Simulation summary

free-standing (100) slab of monoclinic (P21/c) HfO2 with 6 cation layers, with 1 adsorbed H2O per face in a 27 Å² surface unit cell / r²SCAN+rVV10 (remark: not checked against measurements; sensitive to the arrangement of H; the k-mesh can miss a band edge) / E_vac − E_CBM(bulk) averaged over both faces: 2.38 eV
free-standing (101) slab of polar orthorhombic (Pca21) Hf0.5Zr0.5O2 with 8 cation layers, P ∥ c, alternating Hf/Zr planes, 2 × (OH⁻ on the P+ face, H⁺ on the P− face) adsorbed per 37 Å² / one-shot HSE06 on r²SCAN+rVV10 orbitals and geometries (remark: not checked against measurements; it may have no barrier to the lower form; sensitive to the arrangement of H; only metastable; the k-mesh can miss a band edge) / bulk-based EA of the positively polarized surface: 0.89 eV / electron affinity of the P− face measured from the bulk EC: 0.32 eV